Computed values

OH-functionalized amorphous SiO2 (4.1 groups/nm²), reaction O-H* + O-B(OEt)2* → (O)2B(OEt)* + EtOH (later ligand exchange; following O-H* + B(OEt)3 → O-B(OEt)2* + EtOH; the grafted B is bonded to one O of the surface), 1.45 nm² surface cell
functional: r2SCAN+rVV10
remark: one patch of a glass that a learned potential made
length of the new B-O bond in the product: 1.39 Å